Computed values

Task: estimate the PBEsol on HSE06 geometries result for a Sb_{Zr} center in monoclinic O2Zr (P21/c, monoclinic) (charge 0, spin 1/2, about C1 symmetry, nucleus: O with 1 Sb at 2.01 Å and 2 Zr at 2.07 to 2.17 Å, 2.01 Å from the atom with the most spin) (remark: this charge is never the stable one).
Answer: isotropic hyperfine parameter a for ¹⁷O -39.6 MHz, ¹⁷O anisotropic hfi parameter (A∥ − a)/2 -11.8 MHz, ¹⁷O quadrupolar coupling constant C_Q -3.63 MHz and net unpaired spin inside the atomic Voronoi polyhedron 0.073 electrons

Q: What does r²SCAN on HSE06 geometries give for interstitial O in InGaZnO4 (P2/m) (Ga and Zn ordered in rows, charge -1, spin 1/2, about Cs symmetry, nucleus: O with 1 Ga at 1.82 Å, 1 O at 2.08 Å, 2 Zn at 2.15 to 2.17 Å and 1 In at 2.31 Å, 2.08 Å from the atom with the most spin) (remark: this charge is never the stable one; the state is in doubt; in a test radical the isotropic part was over 25% off the all-electron value)?
A: The isotropic hyperfine parameter a for ¹⁷O is -114 MHz and the ¹⁷O anisotropic hfi parameter (A∥ − a)/2 is -74.0 MHz.

Task: estimate the PBEsol on HSE06 geometries result for a Cu_{Hf} center in ordered Hf0.5Zr0.5O2 (Pc, monoclinic) (polar orthorhombic phase, Hf and Zr in alternate (001) planes, charge +2, spin 3/2, about C1 symmetry, nucleus: O with 2 Hf at 2.09 to 2.14 Å, 1 O at 2.19 Å and 1 Zr at 2.19 Å, 5.66 Å from the atom with the most spin) (remark: a lower, rearranged state exists).
Answer: isotropic hyperfine parameter a for ¹⁷O -13.2 MHz, ¹⁷O anisotropic hfi parameter (A∥ − a)/2 -18.9 MHz, ¹⁷O quadrupolar coupling constant C_Q -4.83 MHz and net unpaired spin inside the atomic Voronoi polyhedron 0.361 electrons

Task: estimate the DFT-HSE06 result for Zr on Si's site next to a vacancy of O in α-quartz SiO2 (P3221) (charge +1, spin 1/2, about C1 symmetry, nucleus: O with 1 Si at 1.63 Å and 1 Zr at 1.89 Å, 4.57 Å from the atom with the most spin) (remark: this charge is never the stable one).
Answer: isotropic hyperfine parameter a for ¹⁷O -0.98 MHz, ¹⁷O anisotropic hfi parameter (A∥ − a)/2 -2.16 MHz, ¹⁷O quadrupolar coupling constant C_Q -2.75 MHz, nuclear quadrupole coupling asymmetry η 0.33, net unpaired spin inside the atomic Voronoi polyhedron 0.012 electrons and atomic p spin population ρ_p (PAW sphere) 0.009 electrons